Calculated properties

gas-phase ligand exchange ZnCl2 + Al(N(CH3)2)3 → Zn(N(CH3)2)Cl + Al(N(CH3)2)2Cl by PBE0-D3(BJ)//ωB97X-D3(BJ) (remark: not checked against measurements) => reaction enthalpy at 298 K 30.6 kJ/mol
the gas-phase abstraction Pt(CH3)3Cp + CH3 → Pt(CH2)(CH3)2Cp + CH4 by PW6B95-D3(BJ)//ωB97X-D3(BJ) (remark: the same calculation in ωB97M-V missed its lab check on transition metals' reaction enthalpies) => reaction enthalpy at 298 K -25.3 kJ/mol
the gas-phase protolysis IrCl(CO)3 + (CH3)3CNH2 → Ir((CH3)3CNH)(CO)3 + HCl by ωB97M-V//ωB97X-D3(BJ) (remark: this method missed its lab check on transition metals' reaction enthalpies) => reaction enthalpy at 298 K 99.5 kJ/mol, Gibbs energy of reaction at 100 °C and 1 bar 112.1 kJ/mol, Gibbs energy of reaction at 200 °C and 1 bar 115.8 kJ/mol, Gibbs energy of reaction at 300 °C and 1 bar 119.4 kJ/mol, Gibbs energy of reaction at 400 °C and 1 bar 123.0 kJ/mol
gas-phase abstraction Pt(MeCp)(CH3)3 + O → Pt(cyclo[C(CH2)CHCHCHCH])(CH3)3 + OH by ωB97M-V//ωB97X-D3(BJ) (remark: this method missed its lab check on transition metals' reaction enthalpies) => reaction enthalpy at 298 K -42.7 kJ/mol, Gibbs energy of reaction at 100 °C and 1 bar -52.3 kJ/mol, Gibbs energy of reaction at 200 °C and 1 bar -55.6 kJ/mol, Gibbs energy of reaction at 300 °C and 1 bar -59.2 kJ/mol, Gibbs energy of reaction at 400 °C and 1 bar -62.9 kJ/mol
the gas-phase protolysis NiCp(NO) + HCl → NiCl(NO) + CpH by ωB97M-V//ωB97X-D3(BJ) (remark: this method missed its lab check on transition metals' reaction enthalpies; spin-contaminated) => reaction enthalpy at 298 K 35.8 kJ/mol, Gibbs energy of reaction at 100 °C and 1 bar 22.5 kJ/mol, Gibbs energy of reaction at 200 °C and 1 bar 19.1 kJ/mol, Gibbs energy of reaction at 300 °C and 1 bar 15.8 kJ/mol, Gibbs energy of reaction at 400 °C and 1 bar 12.7 kJ/mol
the gas-phase abstraction Ru(EtCp)(dmpd) + F → Ru(cyclo[C(CHCH3)CHCHCHCH])(dmpd) + HF, dmpd: 2,4-dimethylpentadienyl by PW6B95-D3(BJ)//ωB97X-D3(BJ) (remark: the same calculation in ωB97M-V missed its lab check on transition metals' reaction enthalpies) => reaction enthalpy at 298 K -190.7 kJ/mol
gas-phase protonolysis MoO$_{2}$Cl$_{2}$ + CH$_{3}$C(O)OH → MoO$_{2}$(CH$_{3}$C(O)O)Cl + HCl by PW6B95-D3(BJ)//ωB97X-D3(BJ) (remark: the same calculation in ωB97M-V missed its lab check on transition metals' reaction enthalpies) => reaction enthalpy at 298 K 10.2 kJ/mol
the gas-phase oxidative addition IrH(PF3)3 + CH3OH → IrH2(CH3O)(PF3)3 by r²SCAN-D4//ωB97X-D3(BJ) (remark: the same calculation in ωB97M-V missed its lab check on transition metals' reaction enthalpies; a species has a lower, rearranged form; strong spin-orbit coupling is left out; a species is a high-lying triplet, not what would really form) => reaction enthalpy at 298 K 209.0 kJ/mol
protolytic elimination of CH$_{4}$ from In(CH$_{3}$)$_{3}$ + CH$_{3}$CH$_{2}$OH to form In(CH$_{3}$CH$_{2}$O)(CH$_{3}$)$_{2}$ in the gas phase by r²SCAN-D4//ωB97X-D3(BJ) => reaction enthalpy at 298 K -80.6 kJ/mol
reaction of Cu(iPr-amd) with NH$_{2}$ in the gas phase to form Cu(CH$_{3}$CH(CH$_{2}$)NC(CH$_{3}$)NCH(CH$_{3}$)CH$_{3}$) + NH$_{3}$, iPr-amd: N,N'-diisopropylacetamidinate by ωB97M-V//ωB97X-D3(BJ) (remark: this method missed its lab check on transition metals' reaction enthalpies) => reaction enthalpy at 298 K -49.2 kJ/mol, Gibbs energy of reaction at 100 °C and 1 bar -46.7 kJ/mol, Gibbs energy of reaction at 200 °C and 1 bar -46.2 kJ/mol, Gibbs energy of reaction at 300 °C and 1 bar -45.6 kJ/mol, Gibbs energy of reaction at 400 °C and 1 bar -45.2 kJ/mol
the gas-phase addition Ta((CH3)3CN)(N(CH3)2)3 + SiH4 → Ta((CH3)3CNH)(N(CH3)2)3(SiH3) by PW6B95-D3(BJ)//ωB97X-D3(BJ) (remark: not checked against measurements) => reaction enthalpy at 298 K 17.9 kJ/mol
protolytic elimination of CH$_{4}$ from Ga(CH$_{3}$)$_{3}$ + CH$_{3}$CH$_{2}$OH to form Ga(CH$_{3}$CH$_{2}$O)(CH$_{3}$)$_{2}$ in the gas phase by r²SCAN-D4//ωB97X-D3(BJ) => reaction enthalpy at 298 K -96.4 kJ/mol
gas-phase protolysis ScCp2Cl + CH3CH2OH → Sc(CH3CH2O)Cp2 + HCl by PBE0-D3(BJ)//ωB97X-D3(BJ) (remark: the same calculation in ωB97M-V missed its lab check on transition metals' reaction enthalpies) => reaction enthalpy at 298 K 54.9 kJ/mol
protolytic elimination of HBr from Ti(OH)Br$_{3}$ + H$_{2}$O to form Ti(OH)$_{2}$Br$_{2}$ in the gas phase by PBE0-D3(BJ)//ωB97X-D3(BJ) (remark: the same calculation in ωB97M-V missed its lab check on transition metals' reaction enthalpies) => reaction enthalpy at 298 K 17.2 kJ/mol
gas-phase ligand exchange MgCp2 + AlH3 → MgHCp + AlH2Cp by PW6B95-D3(BJ)//ωB97X-D3(BJ) (remark: not checked against measurements) => reaction enthalpy at 298 K 48.0 kJ/mol
gas-phase abstraction Al(CH3CH(CH3)O)(CH3)2 + Cl → Al(CH3CH(CH3)O)(CH2)(CH3) + HCl by r²SCAN-D4//ωB97X-D3(BJ) => reaction enthalpy at 298 K -30.7 kJ/mol
gas-phase protolysis Sc(acac)3 + HCl → Sc(acac)2Cl + Hacac, Hacac: acetylacetone (enol), acac: acetylacetonate by PW6B95-D3(BJ)//ωB97X-D3(BJ) (remark: the same calculation in ωB97M-V missed its lab check on transition metals' reaction enthalpies) => reaction enthalpy at 298 K 25.4 kJ/mol
gas-phase ligand exchange between Ta(C$_{2}$H$_{5}$)(CH$_{3}$)$_{3}$Cl and Zn(C$_{2}$H$_{5}$)$_{2}$ to form Ta(C$_{2}$H$_{5}$)$_{2}$(CH$_{3}$)$_{3}$ and Zn(C$_{2}$H$_{5}$)Cl by PBE0-D3(BJ)//ωB97X-D3(BJ) (remark: not checked against measurements) => reaction enthalpy at 298 K 23.6 kJ/mol
the gas-phase abstraction Co(Me-amd)2 + CH3 → Co(CH3NC(CH3)NCH2)(Me-amd) + CH4, Me-amd: N,N'-dimethylacetamidinate by PW6B95-D3(BJ)//ωB97X-D3(BJ) (remark: the same calculation in ωB97M-V missed its lab check on transition metals' reaction enthalpies; spin-contaminated) => reaction enthalpy at 298 K -96.7 kJ/mol
vapor-phase conversion of AlH(CH$_{3}$)$_{2}$ and CF$_{3}$ into AlH(CH$_{2}$)(CH$_{3}$) and CHF$_{3}$ by an abstraction mechanism by PBE0-D3(BJ)//ωB97X-D3(BJ) => reaction enthalpy at 298 K -26.1 kJ/mol
gas-phase abstraction TaH3Cp2 + F → TaH2Cp2 + HF by r²SCAN-D4//ωB97X-D3(BJ) (remark: the same calculation in ωB97M-V missed its lab check on transition metals' reaction enthalpies; strong spin-orbit coupling is left out) => reaction enthalpy at 298 K -295.2 kJ/mol
the gas-phase ligand exchange CuI + Al(CH3)2Cl → CuCl + Al(CH3)2I by PW6B95-D3(BJ)//ωB97X-D3(BJ) (remark: not checked against measurements) => reaction enthalpy at 298 K 57.9 kJ/mol
protolytic elimination of HCl from ReCl$_{5}$ + HCOOH to form Re(HCOO)Cl$_{4}$ in the gas phase by CCSD(T)//ωB97X-D3(BJ) (remark: the same calculation in ωB97M-V missed its lab check on transition metals' reaction enthalpies; strong spin-orbit coupling is left out) => reaction enthalpy at 298 K -12.1 kJ/mol
gas-phase reaction Zn(C2H5)2 → ZnH(C2H5) + C2H4 by ωB97M-V//PBE0-D3(BJ) (remark: this method missed its lab check) => reaction enthalpy at 298 K 99.5 kJ/mol